DFT results

At the r2SCAN level, a vacancy of O next to interstitial H in HfZrO4 (Pc) (polar orthorhombic phase, Hf and Zr in alternate (001) planes, charge -2, at a 3-fold site of O, C1 symmetry) shows a shortest H–Zr bond length at the defect of 1.994 Å and a net spin magnetic moment of 1 Bohr magnetons. According to HSE06-D3(BJ)//r2SCAN+rVV10, the reaction HfCl4 → HfCl3* + Cl* at a full inhibitor layer of (dimethylamino)trimethylsilane (bound by SiMe3(NMe2) + H* → SiC3H9* + C2H7N; 2.8 per nm²) on Cu2O(100) with a bridging OH density of 5.6 nm⁻², as a model of the native oxide on Cu (1.43 nm² periodic slab model) (remark: not checked against measurements; a product has no bond to the surface, and might desorb; a surface atom is drawn up, over an unknown barrier) has an energy change of reaction from isolated reactants to adsorbed products of -1.25 eV. At the r2SCAN level, a Ga atom (bonded to 5 O; 2.41 Å from the defect) at interstitial H (charge -1; as a hydroxyl; nearest metals Ga at 2.4 Å, Ga at 2.4 Å, Ga at 2.8 Å, Ga at 3.2 Å and Ga at 3.4 Å) in non-crystalline Ga2O3 (remark: not checked against measurements; a learned potential made the glass; metals trap two of the electrons, and in HSE06 such forms are almost never as stable as charge +1; includes a lasting rearrangement of the glass; without the cell's charged background, about 0.2 eV higher per unit of positive charge; with the core hole its sign may differ) shows a Ga 1s binding energy shift in the initial-state approximation, relative to the Ga mean in the pristine film of 0.00 eV and an initial-state contribution to the Ga 1s binding energy shift, referenced to the same atom with no defect present of -0.03 eV. At the r2SCAN+rVV10 level, one He atom on free-standing monolayer h-BN with a ten-atom hole (two fused rings) whose 8 rim atoms each carry one H (the relaxed defect's two sides differ, and one is called the upper, in its physisorption well on the upper side) shows a maximum displacement of the membrane atoms of 0.20 Å and a net spin moment of 0.00 Bohr magnetons.